Calculated properties

Q: What does PET-OMAD-S (machine-learned potential) give for a freestanding sheet of Ta$_3$BrCl$_7$ (remark: doubtful: the cell and its end members may not have kept one structure)?
A: The energy of mixing from Ta3Br8 and Ta3Cl8 as such sheets is -0.175 meV/atom.